First-principles data

Compound & Symmetry & System & Method & Remark & Result \\
\hline
Ta2Si & I4/mcm & suspended (110)-oriented film, 1.6 nm in thickness,, atomic layers: 15, termination: Ta on Si (both faces), unrelaxed first interlayer spacing: 0.75 Å, temperature: 300 K, current direction: [001] & PBEsol + non-self-consistent spin-orbit coupling on rescaled r2SCAN geometries & not checked against measurements & ballistic conductance per width 11.1 G₀/nm; ballistic conductance per cross-sectional area 0.541 ×10¹⁵ S/m²; ratio to the bulk's ballistic conductance per area 1.67; ratio to the bulk's conductivity (at the same constant relaxation time) 1.21 \\
NbP & I41md & suspended (112)-oriented film, 1.09 nm in thickness,, 10-atomic-layer slab with inequivalent surfaces, ordered O overlayer adsorbed on the Nb-terminated top at a coverage of 3.4 atoms nm⁻², current in the [11-1] direction at 300 K & PBEsol on rescaled r2SCAN geometries & not checked against measurements & ballistic conductance per width (Fermi level shifted by -0.2 eV) 1.75 G₀/nm; ballistic conductance per width (Fermi level shifted by -0.1 eV) 2.30 G₀/nm; ballistic conductance per width (Fermi level shifted by +0.1 eV) 2.14 G₀/nm; ballistic conductance per width (Fermi level shifted by +0.2 eV) 2.81 G₀/nm \\
Pt2Si & I4/mmm & free-standing 1.43 nm thick (112) film, 7 atomic layers, 300 K, current along [1-10] & PBEsol + non-self-consistent spin-orbit coupling on rescaled r2SCAN geometries & not checked against measurements & ballistic conductance per width 6.68 G₀/nm; ballistic conductance per cross-sectional area 0.364 ×10¹⁵ S/m²; ratio to the bulk's ballistic conductance per area 0.707; ratio to the bulk's conductivity (at the same constant relaxation time) 0.386 \\
PtAl & P213 & suspended (100)-oriented film, 1.22 nm in thickness,, 10 atomic layers, Al/Pt termination on both surfaces, each cut 0.92 Å above the next Al/Pt layer, ordered N adlayer on the top surface at 4.2 atoms/nm², T = 300 K, transport along the lower-conductance in-plane <100> direction & r2SCAN & not checked against measurements; the adsorbed layer is unstable against desorbing as molecules & ballistic conductance per width 3.42 G₀/nm; ballistic conductance per cross-sectional area 0.217 ×10¹⁵ S/m²; ratio to the bulk's ballistic conductance per area 1.08; ratio to the bulk's conductivity (at the same constant relaxation time) 0.791; ratio to the clean film's ballistic conductance (along the same crystal direction) 0.697 \\
Pd2Al3 & P-3m1 & suspended (0001)-oriented film, 2.06 nm in thickness,, atomic layers: 20, termination: Al on Pd (both faces), unrelaxed first interlayer spacing: 1.02 Å, temperature: 300 K, current direction: [11-20] & r2SCAN & not checked against measurements & ballistic conductance per width 13.6 G₀/nm; ballistic conductance per cross-sectional area 0.511 ×10¹⁵ S/m²; ratio to the bulk's ballistic conductance per area 0.949; ratio to the bulk's conductivity (at the same constant relaxation time) 0.971 \\
ZrSi2 & Cmcm & suspended (010)-oriented film, 3.96 nm in thickness,, atomic layers: 26, termination: Si on Zr (both faces), unrelaxed first interlayer spacing: 2.14 Å, temperature: 300 K, current direction: [001] & PBEsol on rescaled r2SCAN geometries & not checked against measurements & ballistic conductance per width 19.8 G₀/nm; ballistic conductance per cross-sectional area 0.389 ×10¹⁵ S/m²; ratio to the bulk's ballistic conductance per area 1.03; ratio to the bulk's conductivity (at the same constant relaxation time) 0.902 \\
Ag & Fm-3m & suspended (111)-oriented film, 0.71 nm in thickness,, 3-atomic-layer slab, ordered N adsorption on the top side at a coverage of 6.9 × 10¹⁴ atoms/cm², conduction along [10-1] at 300 K & r2SCAN & not checked against measurements; magnetic here, unlike the bulk, perhaps spuriously; the adsorbed layer is unstable against desorbing as molecules & ballistic conductance per width (Fermi level shifted by -0.2 eV) 3.69 G₀/nm; ballistic conductance per width (Fermi level shifted by -0.1 eV) 3.73 G₀/nm; ballistic conductance per width (Fermi level shifted by +0.1 eV) 3.62 G₀/nm; ballistic conductance per width (Fermi level shifted by +0.2 eV) 3.47 G₀/nm \\
NbAs & I41md & suspended (100)-oriented film, 1.73 nm in thickness,, conduction along [001] at 300 K, 10 atomic planes thick & PBEsol on rescaled r2SCAN geometries & not checked against measurements; functionals differ widely on its moments; very sensitive to the Fermi level & ballistic conductance per width (Fermi level shifted by -0.2 eV) 2.65 G₀/nm; ballistic conductance per width (Fermi level shifted by -0.1 eV) 2.05 G₀/nm; ballistic conductance per width (Fermi level shifted by +0.1 eV) 3.51 G₀/nm; ballistic conductance per width (Fermi level shifted by +0.2 eV) 3.79 G₀/nm \\
Au & Fm-3m & suspended (111)-oriented film, 0.71 nm in thickness,, 3-atomic-layer slab, ordered O adsorption on the top side at a coverage of 6.8 × 10¹⁴ atoms/cm², conduction along [10-1] at 300 K & PBEsol + non-self-consistent spin-orbit coupling on rescaled r2SCAN geometries & not checked against measurements; partly reconstructed from the ideal cut & ballistic conductance per width 4.50 G₀/nm; ballistic conductance per cross-sectional area 0.493 ×10¹⁵ S/m²; ratio to the bulk's ballistic conductance per area 0.538; ratio to the bulk's conductivity (at the same constant relaxation time) 0.381; ratio to the clean film's ballistic conductance (along the same crystal direction) 0.492 \\
IrSi & Pnma & suspended (100)-oriented film, 1.94 nm in thickness,, atomic layers: 21, termination: Si on Ir (both faces), unrelaxed first interlayer spacing: 1.00 Å, temperature: 300 K, current direction: [001] & PBEsol on rescaled r2SCAN geometries & not checked against measurements & ballistic conductance per width (Fermi level shifted by -0.2 eV) 11.4 G₀/nm; ballistic conductance per width (Fermi level shifted by -0.1 eV) 10.5 G₀/nm; ballistic conductance per width (Fermi level shifted by +0.1 eV) 10.5 G₀/nm; ballistic conductance per width (Fermi level shifted by +0.2 eV) 10.3 G₀/nm \\
TiN & Fm-3m & suspended (100)-oriented film, 1.06 nm in thickness,, 5-atomic-layer slab, ordered F adsorption on the top side at a coverage of 5.6 × 10¹⁴ atoms/cm², conduction along [011] at 300 K & PBEsol on rescaled r2SCAN geometries & not checked against measurements & ballistic conductance per width (Fermi level shifted by -0.2 eV) 13.1 G₀/nm; ballistic conductance per width (Fermi level shifted by -0.1 eV) 13.7 G₀/nm; ballistic conductance per width (Fermi level shifted by +0.1 eV) 16.2 G₀/nm; ballistic conductance per width (Fermi level shifted by +0.2 eV) 16.6 G₀/nm \\
TiSi2 & Fddd & suspended (010)-oriented film, 3.09 nm in thickness,, slab of 45 atomic planes at 300 K, two silicon-terminated surfaces, each cut 0.72 Å above the next titanium plane, current flow parallel to [10-1], indexed with a shortest and c longest & PBEsol on rescaled r2SCAN geometries & not checked against measurements & ballistic conductance per width (Fermi level shifted by -0.2 eV) 20.0 G₀/nm; ballistic conductance per width (Fermi level shifted by -0.1 eV) 20.1 G₀/nm; ballistic conductance per width (Fermi level shifted by +0.1 eV) 17.7 G₀/nm; ballistic conductance per width (Fermi level shifted by +0.2 eV) 16.4 G₀/nm \\